Computed values

PBE gives a Sr2TiSnO6(100) slab (space group I4/m) (5.7 Å film) a mean distance to the closest neighbouring atom of 2.026 Å, a film thickness (nucleus to nucleus) of 4.827 Å and a minimum nearest-neighbour distance of 1.764 Å. PBE predicts that Ni2HgSi (space group P4/mmm) has a cell volume per atom of 13.6 Å3/atom.